Calculated properties

## ZnMo6Te6 (C2, #5)
r²SCAN+rVV10 results
states at the Fermi level: 0.062 per eV per atom

## Ba4AgBi8 (Pmm2, #25)
r²SCAN+rVV10 results
states at the Fermi level: 0.30 per eV per atom